Calculated properties

## a-InGaZnO4, Zn atom (neighbours O at 1.94, 1.97 and 2.06 Å; nearest metal Zn at 3.19 Å; 1.72 Å from the defect) at an O vacancy (charge +2; the missing O was bonded to 3 In and 1 Zn; nearest metals Zn at 1.7 Å, In at 2.2 Å, In at 2.3 Å, Ga at 3.1 Å and Ga at 3.3 Å)
LAK on r2SCAN geometries results
remark: such values missed their lab check; a learned potential made the glass; includes a lasting rearrangement of the glass
quadrupole coupling C_Q of ⁶⁷Zn: 40.9 MHz
field-gradient asymmetry η: 0.56